Computed values

amorphous InGaZnO4 (cooled at 3 K/ps), O atom (bonded to 2 Ga and 1 Zn; 2.75 Å from the defect) at an O vacancy holding two H (charge 0; as two H on metals; the missing O was bonded to 1 In, 1 Ga and 2 Zn; nearest metals Ga at 1.9 Å, Zn at 2.2 Å, In at 2.4 Å, Zn at 2.5 Å and Ga at 3.5 Å) by HSE06 on r²SCAN geometries (remark: such values missed their lab check; a learned potential made the glass) => NQCC C_Q for ¹⁷O 4.77 MHz